Calculations on RbTbS2(10-11) on top of Si(100) with r2SCAN+rVV10 with HSE06 band edges (remark: 4f levels left out) yield a valence band step from the substrate to the film of -1.72 eV and a conduction band step from the substrate to the film of 0.293 eV.